Crystal  Space group  Functional  Remark  Result
SnRb2Br2Cl4  I4/mmm  PBEsol  -  highest zone-centre vibration of the computed cell 292.2 cm⁻¹; energy of mixing from Rb2SnBr6 and Rb2SnCl6 in the Fm-3m structure 3.785 meV/atom
C15 LaCo2  Fd-3m  MACE-MPA-0 (machine-learned potential)  -  highest zone-centre vibration of the computed cell 165.7 cm⁻¹
Ti4H7F  P-43m  SevenNet-0 (machine-learned potential)  -  highest zone-centre vibration of the computed cell 806.8 cm⁻¹; energy of mixing from TiH2 and TiF2 in the Fm-3m structure 27.45 meV/atom
Ga2BaO4  P6_322  SevenNet-0+D3(BJ) (machine-learned potential)  -  highest zone-centre vibration of the computed cell 836.6 cm⁻¹
PdHf6Sb  Pm-3  PBEsol  -  highest zone-centre vibration of the computed cell 217.8 cm⁻¹; Poisson's ratio (Hill average) 0.304; longitudinal speed of sound in a polycrystal 3.894 km/s; transverse speed of sound in a polycrystal 2.067 km/s; elastic Debye temperature 253.3 K
UCs2I2Br4  I4/mmm  PET-OMat-S (machine-learned potential)  -  highest zone-centre vibration of the computed cell 182.3 cm⁻¹; energy of mixing from Cs2UBr6 and Cs2UI6 in the Fm-3m structure 1.494 meV/atom
LaYAg2O2  Imma  SevenNet-l3i5 (machine-learned potential)  -  highest zone-centre vibration of the computed cell 532.0 cm⁻¹; energy of mixing from LaAgO and YAgO in the P4/nmm structure 13.41 meV/atom
Pb6ZnMgS6Se2  Imm2  SevenNet-0 (machine-learned potential)  -  highest zone-centre vibration of the computed cell 249.9 cm⁻¹
Al2InTlPo4  I422  r²SCAN  -  highest zone-centre vibration of the computed cell 304.3 cm⁻¹
CsRbNb2N4  F-43m  PBEsol  -  highest zone-centre vibration of the computed cell 1082 cm⁻¹; shear modulus (Hill average) 25.56 GPa; Young's modulus (Hill average) 70.70 GPa; elastic constant C11 123.3 GPa; elastic constant C12 89.66 GPa; elastic constant C44 33.82 GPa
Ni5Ti  F-43m  HSE06  -  highest zone-centre vibration of the computed cell 452.4 cm⁻¹; Poisson's ratio (Hill average) 0.297; longitudinal speed of sound in a polycrystal 6.390 km/s; transverse speed of sound in a polycrystal 3.433 km/s; elastic Debye temperature 507.4 K
SnZrHf4N8  Amm2  PET-OMAD-S (machine-learned potential)  -  highest zone-centre vibration of the computed cell 726.4 cm⁻¹
Al4LuLa3O12  Im-3m  MACE-MPA-0 (machine-learned potential)  -  highest zone-centre vibration of the computed cell 730.5 cm⁻¹
ordered InAs0.5Sb0.5  P-4m2  PBEsol  -  highest zone-centre vibration of the computed cell 198.7 cm⁻¹
ordered Al0.5In1.5O3  Imm2  SevenNet-0 (machine-learned potential)  -  highest zone-centre vibration of the computed cell 685.3 cm⁻¹
MnTi5Cr2Zr4  Amm2  PET-OMat-S (machine-learned potential)  -  highest zone-centre vibration of the computed cell 293.0 cm⁻¹; energy of mixing from Zr2CrMn3 and Zr2CrTi3 in the P63/mmc structure -6.300 meV/atom
MgSr3C8  Cm  PET-OMat-S (machine-learned potential)  -  highest zone-centre vibration of the computed cell 1887 cm⁻¹
La4Ni3PtSn2  Cm  MACE-MPA-0 (machine-learned potential)  -  highest zone-centre vibration of the computed cell 142.9 cm⁻¹; energy of mixing from La2Ni2Sn and La2Pt2Sn in the Cmmm structure -7.529 meV/atom
Ga2Pt4CdMg  Cmmm  PET-MAD-S 1.6 (machine-learned potential)  -  highest zone-centre vibration of the computed cell 299.9 cm⁻¹
TiZrSn2O6  I4mm  MACE-MPA-0 (machine-learned potential)  doubtful: it relaxed to a cell whose proportions differ from the given one's by over 8%  highest zone-centre vibration of the computed cell 807.5 cm⁻¹; energy of mixing from SnTiO3 and SnZrO3 in the P4mm structure 6.737 meV/atom
Ta4Zn3CaN4O8  P-42m  MACE-MPA-0+D3(BJ) (machine-learned potential)  -  highest zone-centre vibration of the computed cell 965.7 cm⁻¹
TaAgSeS2  Cmcm  PET-OMAD-S (machine-learned potential)  -  highest zone-centre vibration of the computed cell 365.5 cm⁻¹; energy of mixing from AgTaS3 and AgTaSe3 in the Cmcm structure 21.50 meV/atom
Cd2SeS  P-4m2  PBEsol  -  highest zone-centre vibration of the computed cell 270.0 cm⁻¹; energy of mixing from CdS and CdSe in the F-43m structure 5.722 meV/atom
Sr2PoS  P4/mmm  r2SCAN+D3(BJ)-ATM  -  highest zone-centre vibration of the computed cell 166.7 cm⁻¹; energy of mixing from SrPo and SrS in the Fm-3m structure 152.4 meV/atom
IrLu2La4Te2  Amm2  MACE-MPA-0 (machine-learned potential)  -  highest zone-centre vibration of the computed cell 134.5 cm⁻¹
Mg2CaAsP  Cmmm  PBEsol  -  highest zone-centre vibration of the computed cell 397.2 cm⁻¹
Ru4Ba4AsP3  I4mm  PET-OMat-S (machine-learned potential)  -  highest zone-centre vibration of the computed cell 365.5 cm⁻¹; energy of mixing from BaRuP and BaRuAs in the P4/nmm structure 2.817 meV/atom
ZnCd3STeSe2  Amm2  PET-OMat-S+D3(BJ) (machine-learned potential)  -  highest zone-centre vibration of the computed cell 241.3 cm⁻¹; energy of mixing from Cd3ZnSTe3 and Cd3ZnSSe3 in the Amm2 structure 24.07 meV/atom
Pt8Mo2VNb  Fmmm  PET-OMat-S (machine-learned potential)  -  highest zone-centre vibration of the computed cell 235.3 cm⁻¹; energy of mixing from NbMoPt4 and VMoPt4 in the Pmmm structure 1.097 meV/atom
Pb6Ca4As6O24BrCl  P-3  r²SCAN  -  highest zone-centre vibration of the computed cell 891.4 cm⁻¹; energy of mixing from Ca2Pb3As3O12Cl and Ca2Pb3As3O12Br in the P63/m structure -0.199 meV/atom
KIBr  C2/m  WC  -  highest zone-centre vibration of the computed cell 183.8 cm⁻¹
Ga3AlPt2Rh4Ir2Mn4  Fmm2  SevenNet-0 (machine-learned potential)  -  highest zone-centre vibration of the computed cell 249.5 cm⁻¹; energy of mixing from Mn2IrRh2PtAl2 and Mn2IrRh2PtGa2 in the P-4m2 structure -1.017 meV/atom